According to ωB97M-V//r2SCAN+rVV10, the reaction butanal → butanal* (bound by its C and its O) on amorphous HfO2 surface bearing 6.7 OH groups per nm² (1.19 nm² periodic slab model) (remark: r2SCAN+rVV10 missed its lab check on barriers; one patch of a glass that a learned potential made) has an activation barrier (from the adsorbed state) of 0.48 eV and a transition-state energy (relative to the separated reactants) of -0.80 eV.